Computed values

Formula & System & Functional & Average Bader charge of Sr [e] & Average Bader charge of Hf [e] & Average Bader charge of Zr [e] & Average Bader charge of O [e] \\
\hline
polar orthorhombic (Pca21) Hf0.5Zr0.5O2 with Sr on 3.12% of the cation sites and compensating vacancies on 1.56% of the O sites & clamped to the polar phase's (111) plane at -1% biaxial strain, in its own lowest orientation, one quasi-random Zr16Hf15SrO63 cell & r2SCAN+rVV10 & 1.59 & 2.72 & 2.68 & -1.35 \\